Calculated properties

Pt1 S8 Sn3 (space group P2/m, monoclinic), carriers: electrons, per-atom: 0.02 | r²SCAN | superconducting temperature with 0.02 electrons per atom in r2SCAN 0.3 K | superconducting temperature by anisotropic theory with 0.02 electrons per atom in r2SCAN 0.2 K | electron-phonon coupling λ with 0.02 electrons per atom in r2SCAN 0.33 | logarithmic mean energy of the phonons that couple with 0.02 electrons per atom in r2SCAN 24.4 meV